First-principles data

| Crystal | Symmetry | Case | Theory | Remark | Substitutional energy [eV] |
|---|---|---|---|---|---|
| cubic CaSiO3 perovskite | Pm-3m | Hf substituting for Ca, 1 in 8 | N12 | doubtful: the cell's symmetry or starting geometry may have kept it from a lower structure | 6.4 |
| HfSe3 (hafnium triselenide) | P2_1/m, no. 11 | point defect Ce_Hf, 1/8 substitution | HSE06+D3(BJ) | doubtful: it includes the strain energy of another functional's geometry | -0.6 |
| CoSn2 (cobalt distannide) | I4/mcm, no. 140 | point defect Sb_Sn, 1/16 substitution | DFT (PBEsol) | - | 0.2 |
| TiVMo6 intermetallic | P4/mmm, no. 123 | point defect W_V, 1/4 substitution | r2SCAN meta-GGA | - | 0.2 |
| Ti3C2Si | P63/mmc | Pt substituting for Ti (3-fold site), 1 in 24 | r2SCAN meta-GGA | - | 3.0 |
| Ba2FeNbO6 (barium iron niobate) | P4/mmm, no. 123 | point defect Hf_Nb, 1/4 substitution | HSE06 hybrid DFT | not the ground state; doubtful: it includes the strain energy of another functional's geometry | -0.7 |
| theta-aluminum oxide | - | point defect Rh_Al (6-fold site), 1/24 substitution | rev-vdW-DF2 | doubtful: it includes the strain energy of another functional's geometry | 6.4 |
| ordered Cd0.25Hg0.75S0.25Te0.75 | R3m, no. 160 | point defect Ga_Cd, 1/4 substitution | PET-OMat-S (machine-learned potential) | - | 0.2 |
| LaAuS2 (lanthanum gold sulfide) | Pnnm, no. 58 | point defect N_S, 1/16 substitution | WC | doubtful: it includes the strain energy of another functional's geometry | 2.4 |
| B-type yttria | - | point defect Cd_Y (site 1 of 3), 1/18 substitution | HSE06 hybrid DFT | doubtful: it includes the strain energy of another functional's geometry | 9.0 |
| ordered Ge6.5Si0.5C | P1, no. 1 | point defect Pb_Ge (site 2 of 13), 1/26 substitution | r2SCAN meta-GGA | - | 0.3 |
| AgCu2GaS4 (silver copper gallium sulfide) | I-42m, no. 121 | point defect Cl_S, 1/16 substitution | MACE-MPA-0 (machine-learned potential) | - | -1.0 |